Simulation summary

We ran HSE06@PBE on magnesium metastannate (MgSnO3) (#12) and found that its theoretical electronic band gap is 3.41 eV. In the lab, MgSnO3 (phase not stated) shows an optical gap of 3.38 eV (film, direct allowed, spray-deposited from 1:1 Mg:Sn solution, annealed at 500 C, Tauc plot).
We ran HSE06 hybrid DFT on the (1 0 0) In3PAsSb surface (#44) (6.5 Å film) and found that its theoretical electronic band gap is 0.75 eV.